Calculations on BiPO4(0001) [P3_121] covered by Nb3Pt(111) [Pm-3n] with r2SCAN+rVV10 yield a shortest distance across of 2.03 Å and an interface dipole of -0.47 eV. Calculations on Mo0.25W0.75Te2 on PtSTe with r2SCAN+rVV10 with HSE06 band edges yield an electron barrier from the lower sheet into the upper of 0.078 eV. Calculations on a MoSSe/ZrS2 van der Waals heterostructure with r2SCAN+rVV10 with HSE06 band edges (remark: this method failed a lab check: barrier for holes) yield a hole barrier from the lower sheet into the upper of -1.369 eV. With r2SCAN, we obtain for S_Ge at the TiGe2(010)/Ge(001) interface (sheet concentration of 1.24×10¹⁴ atoms/cm²) (remark: the Fermi level reaches a band edge; an idealized interface; this method failed its lab check) a shift of the electron barrier (doped less clean) of 0.02 eV. Calculations on P63/mmc BN(0001) on R-3m NaHF2(01-12) with r2SCAN+rVV10 yield a work of separation of 0.23 J/m², a shortest distance across of 2.86 Å and an interface dipole of -0.11 eV. With r2SCAN+rVV10 with HSE06 band edges, we obtain for Zn3Mo2O9(001) [P2_1/m] on top of K3OI(100) [Pm-3m] a valence offset (film less substrate) of -1.85 eV and a conduction offset (film less substrate) of 0.20 eV. With r2SCAN+rVV10, we obtain for Fm-3m Pd(111) on C2/m HgCdO2(100) a shortest distance across of 2.09 Å and an interface dipole of 0.50 eV. Calculations on YH2 on 4H-SiC(0001) with r2SCAN with HSE06 band edges (remark: this method failed its lab check) yield an electron barrier of 1.06 eV and a hole barrier of 2.08 eV. Calculations on LaIn0.25Sc0.75O3/KNb0.5Ta0.5O3 grown on KTa0.75Sb0.25O3(001) with a dielectric-dependent hybrid + spin-orbit coupling (remark: this method failed a lab check: barrier for electrons) yield an electron barrier from the first layer into the second of -3.275 eV. Calculations on V3Rh deposited on CdS(000-1) with r2SCAN with HSE06 band edges (remark: this method failed its lab check) yield an electron barrier of 0.24 eV and a hole barrier of 1.92 eV. With r2SCAN+rVV10, we obtain for single-layer BiOBr supported on Al(100) a unrelaxed work of separation of 0.268 J/m², a spacing of 3.495 Å, a work function of the contact of 4.311 eV and a change of vacuum level on adding the sheet of 0.185 eV. With r2SCAN+rVV10 with HSE06 band edges, we obtain for Cmcm ZrSi(001) on R-3m BaGeF6(01-12) (remark: this method failed a lab check: a barrier's change between two metals on one substrate) an electron barrier of 1.26 eV and a hole barrier of 7.29 eV. With r2SCAN+rVV10 with HSE06 band edges, we obtain for I4/mcm Ta2Si(101) on C2/c LuNbO4(010) (remark: this method failed a lab check: a barrier's change between two metals on one substrate) an electron barrier of 0.63 eV and a hole barrier of 4.58 eV. Calculations on Si3Ge(112) [P-4m2] [diamond structure (110)] covered by HoRh(110) [Pm-3m] with r2SCAN+rVV10 (remark: this method failed a lab check: work of separation) yield a work of separation of 2.84 J/m². With r2SCAN with HSE06 band edges, we obtain for ScAl3 deposited on Si(110) (remark: this method failed its lab check) an electron barrier of 0.35 eV and a hole barrier of 0.77 eV. Calculations on Al0.875In0.125N/Ga0.75Al0.25N grown on ZnO(0001) with HSE06 + spin-orbit coupling (remark: this method failed a lab check: barrier for holes) yield a hole barrier from the first layer into the second of -0.303 eV. Calculations on C impurity at the P site of the TiN(001)/InP(001) heterointerface (sheet concentration of 1.43×10¹⁴ atoms/cm²) with HSE06 (remark: the reference site may not be converged; an idealized interface; the same calculation in r2SCAN failed its lab check on Si and Ge) yield a segregation energy (from the interior of InP) of -0.98 eV. With r2SCAN+rVV10, we obtain for FeCo(110) [Pm-3m] covered by Ag(110) [Fm-3m] a work of separation of 2.86 J/m², a shortest distance across of 2.65 Å and a contact potential of -0.77 eV. Calculations on Pm-3m TiRu(111) on I4/mcm CuAl2(110) with r2SCAN+rVV10 yield a work of separation of 4.75 J/m², a shortest distance across of 2.34 Å and a contact potential of -0.22 eV. Calculations on CuInSe2(110) [I-42d] on top of ZnSnAs2(110) [I-42d] with HSE06 (remark: not checked against measurements) yield a valence offset (film less substrate) of -0.28 eV and a conduction offset (film less substrate) of -0.20 eV. Calculations on VRh on ZnS(110) with r2SCAN with HSE06 band edges (remark: this method failed its lab check) yield an electron barrier of 1.29 eV and a hole barrier of 2.07 eV. Calculations on crystalline W3Mg on amorphous HfSiO4 with r2SCAN (remark: a learned potential made the glass; this method failed its lab check) yield an effective work function of 3.986 eV. With r2SCAN+rVV10, we obtain for MoS2(0001) [P6_3/mmc] covered by Ti3InN(110) [Pm-3m] (remark: this method failed a lab check: work of separation) a work of separation of 2.20 J/m². With r2SCAN, we obtain for crystalline Ti3MoN4 on amorphous Al2O3 with 2 O/nm² between them (remark: a learned potential made the glass; this method failed its lab check) an effective work function of 4.619 eV. With r2SCAN+rVV10, we obtain for Ca4Bi2O(001) [I4/mmm] covered by Au(100) [Fm-3m] (remark: this method failed a lab check: work of separation) a work of separation of 1.46 J/m². With r2SCAN+rVV10 with HSE06 band edges, we obtain for single-layer α-In2Se3 (octahedral In down) supported on Cd(10-10) (remark: this method failed a lab check: a barrier's change between two contacts, against spectra) an electron barrier of -0.479 eV and a hole barrier of 2.017 eV. Calculations on Sr0.5Ca0.5Zr0.5Ti0.5O3/KTaO3 grown on KTaO3(001) with a dielectric-dependent hybrid + spin-orbit coupling (remark: this method failed a lab check: barrier for electrons) yield an electron barrier from the first layer into the second of -0.788 eV. With r2SCAN+rVV10 with HSE06 band edges, we obtain for La(111) [Fm-3m]/Cu2CdGeS4(010) [Pmn2_1] (remark: this method failed a lab check: a barrier's change between two metals on one substrate) an electron barrier of 0.42 eV and a hole barrier of 1.27 eV. Calculations on Mg(0001) on rhombohedral oxyfluoride-type YOF(0001) with r2SCAN+rVV10 with HSE06 band edges yield an electron barrier of 1.80 eV. With r2SCAN, we obtain for the Re impurity in HCP Co at T = 500 K a free energy of segregation to grain boundaries of -0.150 eV, a segregation energy at the deepest site of -0.188 eV and a volume added per dissolved atom of 3.653 Å³. With r2SCAN+rVV10, we obtain for CuInO2(01-12) [R-3m] covered by SnTe(100) [Fm-3m] a work of separation of 0.76 J/m², a shortest distance across of 2.30 Å and an interface dipole of -0.16 eV. With r2SCAN+rVV10, we obtain for ZnSiAs2(100) [I-42d] covered by BaAg5(10-10) [P6/mmm] a shortest distance across of 2.52 Å and an interface dipole of -1.82 eV.